DFT results

Calculations on monoclinic K4OsO5 (space group C2) with r2SCAN meta-GGA yield a cohesive energy with spin-orbit coupling of 4.08 eV/atom.
With r2SCAN meta-GGA, we obtain for Ca5TaN5 (space group Pbcm) a cohesive energy with spin-orbit coupling of 5.12 eV/atom.